- GeTi₃O₈ in P312, trigonal, -4.5% uniaxial strain along [0001], other dimensions held: GFN1-xTB (tight binding) strain energy 12.06 meV/atom, σ_uniaxial (tensile > 0) -3.916 GPa
- MnTe (manganese(II) telluride) in Fm3̄m, cubic, +1.5% biaxial strain in the (111) plane: PBEsol (remark: not the ground state) D(E_F) 0.728 states/eV per atom, Fermi velocity averaged over the Fermi surface 5.241 10⁵ m/s, electron spin polarization in an energy window around E_F -33.71 %, largest on-site spin moment 3.926 μ_B, strain energy 2.624 meV/atom, average of the two in-plane principal stresses (tension taken as positive) 1.240 GPa [measured: unstrained MnTe (NiAs type, P63/mmc): ordered moment = 5 μB (for Mn)]